* hexagonal LiBiO₂ (space group P6₃/mmc): PBEsol hole mass (harmonic mean over directions) 1.573 m_e, elastic constant C11 127.7 GPa, elastic constant C12 56.36 GPa, elastic constant C13 58.93 GPa, elastic constant C33 180.4 GPa
* tetragonal Mn₃Co₄Pt (space group P-4m2): r2SCAN (remark: doubtful) net moment 0.71 μB/atom